Q: What does OFR2 give for a neutral Cu vacancy in Hf3Cu2Zn3 (space group P-62m, #189) (24-atom supercell, referenced to the pure elements) (remark: doubtful: it includes the strain energy of another functional's geometry)?
A: The defect formation energy is 1.08 eV.

Task: estimate the PET-MAD-S 1.6 (machine-learned potential) result for a neutral Zr vacancy (site 1 of 2) in Zr4AsN2S (space group P-6m2) (32-atom cell, from the pure elements).
Answer: defect formation energy 2.12 eV

Q: What does DFT (r2SCAN) give for a neutral Ti vacancy (site 2 of 3) in Ti3NbAl2C2 (space group P3m1, #156) (32-atom supercell, referenced to the pure elements)?
A: The defect formation energy is 5.89 eV.

Task: estimate the hybrid DFT (HSE06) result for a neutral Al self-interstitial in Y4Ga3Al (space group Pmm2, #25) (32-atom supercell, referenced to the pure elements) (remark: doubtful: it includes the strain energy of another functional's geometry).
Answer: defect formation energy 0.83 eV

Q: What does PET-MAD-S 1.6 (machine-learned potential) give for a neutral Au vacancy (next to 6 Ag and 6 Au) in Au5Ag6Ga (space group C2/m) (36-atom cell, from the pure elements)?
A: The defect formation energy is 0.83 eV.

Task: estimate the DFT-PBEsol result for a neutral Te vacancy (site 2 of 2) in Ag5BiTe6 (space group C2/m, #12) (36-atom supercell, referenced to the pure elements).
Answer: defect formation energy 0.80 eV

Q: What does PET-OMat-S (machine-learned potential) give for a neutral Rb vacancy (7-fold site) in Rb2TeSe2 (space group Cc, #9) (30-atom supercell, referenced to the pure elements)?
A: The defect formation energy is 2.18 eV.

Task: estimate the r²SCAN+rVV10 result for a neutral Al vacancy (next to 9 Al and 2 Mn) in MnCoAl12 (space group Amm2, #38) (28-atom supercell, referenced to the pure elements) (remark: doubtful: it includes the strain energy of another functional's geometry).
Answer: defect formation energy 1.71 eV

Task: estimate the PET-OMat-S (machine-learned potential) result for a neutral Se vacancy (3-fold site) in Chevrel-phase EuMo6Se8 (30-atom supercell, referenced to the pure elements).
Answer: defect formation energy 2.47 eV

Task: estimate the DFT (r2SCAN) result for a neutral La vacancy in LaTiGe3 (space group P6_3/mmc, #194) (30-atom supercell, referenced to the pure elements).
Answer: defect formation energy 4.66 eV

Q: What does DFT (r2SCAN) give for a neutral Ga-on-Pd antisite (13-fold site) in Pd4GaAl3 (space group R3) (32-atom cell, from the pure elements) (remark: doubtful)?
A: The defect formation energy is 1.58 eV.

Q: What does DFT-PBEsol give for a neutral Sb vacancy (site 2 of 2) in Ga7P3As2Sb2 (space group P1, #1) (28-atom supercell, referenced to the pure elements)?
A: The defect formation energy is 2.35 eV.

Q: What does DFT-PBEsol give for neutral interstitial N in C14 Laves phase Na2Ba (space group P6_3/mmc, #194) (36-atom supercell, Ba-rich conditions)?
A: The defect formation energy is -0.34 eV.

Q: What does DFT-PBEsol give for a neutral Mo vacancy (site 1 of 2) in La3MoO6 (space group R-3, #148) (40-atom supercell, referenced to the pure elements) (remark: not the ground state; doubtful: two programs disagree under PBEsol)?
A: The defect formation energy is -1.40 eV.

Q: What does DFT (r2SCAN) give for a neutral Nb vacancy (8-fold site) in Nb6WRh (space group I4/mmm, #139) (32-atom supercell, referenced to the pure elements)?
A: The defect formation energy is 3.29 eV.

Q: What does DFT-PBEsol give for a neutral Ni vacancy (site 3 of 5) in Mn2FePdNi8 (space group Amm2) (24-atom cell, from the pure elements)?
A: The defect formation energy is 2.09 eV.